DFT results

Calculations on Zn8AgSe9 [Cm] (middle pair) with rMS-RPBEl (remark: doubtful: it includes the strain energy of another functional's geometry) yield an interaction energy of the pair (negative for attraction) of -0.056 eV. Calculations on Sc9Ni3PtAu5 [Cm, #8] (pair in the close arrangement) with DFT-HSE06 (remark: doubtful: it includes the strain energy of another functional's geometry) yield an interaction energy of the pair (negative for attraction) of 0.048 eV. With MACE-MPA-0+D3(BJ) (machine-learned potential), we obtain for Ga11GeSe6S6 [P3] (middle pair) (remark: doubtful) an interaction energy of the pair (negative for attraction) of 0.107 eV. With DFT-HSE06, we obtain for Ga6Al2P2SiSb5 [Amm2, #38] (distant dopant pair) (remark: doubtful: it includes the strain energy of another functional's geometry) an interaction energy of the pair (negative for attraction) of 0.028 eV. Calculations on Fr6Ga8Sn [Cm, #8] (pair in the close arrangement) with vdW-DF2 (remark: doubtful: it includes the strain energy of another functional's geometry) yield an interaction energy of the pair (negative for attraction) of -0.136 eV. Calculations on K4Sc2In2PO7 [Cm, #8] (pair in the close arrangement) with HSE12s (remark: doubtful: it includes the strain energy of another functional's geometry) yield an interaction energy of the pair (negative for attraction) of -2.346 eV. Calculations on Pb6SnPTe6 [P1, #1] (pair in the close arrangement) with DFT-PBEsol (remark: doubtful) yield an interaction energy of the pair (negative for attraction) of 0.136 eV. With PET-OMAD-S (machine-learned potential), we obtain for Hg5BiTe6 [P1, #1] (distant dopant pair) an interaction energy of the pair (negative for attraction) of -0.272 eV. With r²SCAN+rVV10, we obtain for Zn2Si33C35 [P1, #1] (pair in the close arrangement) (remark: doubtful: it includes the strain energy of another functional's geometry) an interaction energy of the pair (negative for attraction) of -0.517 eV. Calculations on Zr2Co12GaSi6 [P1, #1] (dopant pair: middle) with GFN1-xTB (tight binding) (remark: doubtful: it includes the strain energy of another functional's geometry) yield an interaction energy of the pair (negative for attraction) of 0.894 eV. Calculations on Nb7AlB6 [P-1, #2] (distant dopant pair) with r²SCAN+D3(BJ) (remark: doubtful: it includes the strain energy of another functional's geometry) yield an interaction energy of the pair (negative for attraction) of -0.285 eV. Calculations on ScIn5CN5 [P1, #1] (distant dopant pair) with MACE-MPA-0 (machine-learned potential) yield an interaction energy of the pair (negative for attraction) of -0.685 eV. Calculations on CaLa13Zr2 [Amm2, #38] (dopant pair: middle) with HSEsol (remark: doubtful: it includes the strain energy of another functional's geometry) yield an interaction energy of the pair (negative for attraction) of -0.102 eV. With DFT-HSE06, we obtain for a 2D slab of Ta3Mo3S5NSe6 (dopant pair: middle) (remark: doubtful: it includes the strain energy of another functional's geometry) an interaction energy of the pair (negative for attraction) of -0.624 eV. With HISS, we obtain for Mg9Zr3Zn2Cu22 [Cm, #8] (pair in the close arrangement) (remark: doubtful: it includes the strain energy of another functional's geometry) an interaction energy of the pair (negative for attraction) of 0.009 eV. With Stillinger-Weber (force field), we obtain for Cd4Zn3SeS6 [C2, #5] (pair in the close arrangement) an interaction energy of the pair (negative for attraction) of -0.047 eV. Calculations on Zr2Sn4S5ClSe6 [Cm] (far pair) with rVV10 yield an interaction energy of the pair (negative for attraction) of 0.361 eV. Calculations on Nb24Te7Br [Pmmm] (middle pair) with DFT-PBEsol (remark: doubtful) yield an interaction energy of the pair (negative for attraction) of -0.007 eV. Calculations on Mg3Pb12Te2S10Se3 [P1] (far pair) with TM (remark: doubtful: it includes the strain energy of another functional's geometry) yield an interaction energy of the pair (negative for attraction) of -0.065 eV. With DFT-HSE06, we obtain for As14Au2Te19 [P1, #1] (distant dopant pair) (remark: doubtful: it includes the strain energy of another functional's geometry) an interaction energy of the pair (negative for attraction) of -0.845 eV. With optPBE-vdW, we obtain for Ti8MoSi3C3 [Cm, #8] (dopant pair: middle) (remark: doubtful: it includes the strain energy of another functional's geometry) an interaction energy of the pair (negative for attraction) of -0.028 eV. Calculations on In3Zn2Ga10P15 [P1, #1] (pair in the close arrangement) with PET-OMAD-S (machine-learned potential) yield an interaction energy of the pair (negative for attraction) of 0.448 eV. With DFT-r2SCAN, we obtain for SrHf7C8 [Fmmm, #69] (pair in the close arrangement) (remark: doubtful) an interaction energy of the pair (negative for attraction) of -0.540 eV. With HSE06+D3(BJ), we obtain for Hf3Ti3TeS5Se6 [P3] (far pair) (remark: doubtful: it includes the strain energy of another functional's geometry) an interaction energy of the pair (negative for attraction) of -0.511 eV.